{"compound": "WO2I2", "space_group": "I4/mmm", "measured": "WO2I2 (monoclinic): density = 6.39 g/cm³ (298 K)", "method": "rev-vdW-DF2", "ρ [g/cc]": 6.31, "DOS at E_F [per eV per atom]": 0.209}
{"compound": "CsCl-type BePd", "method": "PBE", "net magnetic moment μ [μB per atom]": 0.00}
{"compound": "Ta2La3N6", "space_group": "I4/mmm, #139", "method": "r2SCAN", "ρ [g/cc]": 8.57, "energy relative to competing phases [meV per atom]": -154, "cohesive energy E_c [eV per atom]": 6.77, "DOS at E_F [per eV per atom]": 0.16}
{"compound": "PaPd3Se4(1 1 0)", "space_group": "P42/mmc, #131", "method": "r²SCAN+rVV10", "E_surf [J m-2]": 0.74}
{"compound": "Pt2SrGe2(1 0 0)", "space_group": "I4/mmm, #139", "method": "PBE", "work function Φ [eV]": 3.93}
{"compound": "NaGe2N3", "space_group": "Imm2, #44", "method": "r2SCAN", "ρ [g/cc]": 4.76, "energy relative to competing phases [meV per atom]": 75, "cohesive energy E_c [eV per atom]": 4.13}
{"compound": "Hg3Zr(1 1 1)", "space_group": "Pm-3m, #221", "method": "PBE", "E_surf [J m-2]": 0.74}
{"compound": "Hf2N2Te", "space_group": "P-3m1", "method": "HSE06", "theoretical energy gap [eV]": 0.00}